Task: estimate the r²SCAN+SOC result for BiCN2F [Cmcm].
Answer: hole effective mass mh* harmonically averaged over directions 0.605 m₀

Q: What does SCAN give for Ba2AuS2Br [R-3m] (remark: doubtful)?
A: The hole effective mass mh* harmonically averaged over directions is 2.921 m₀.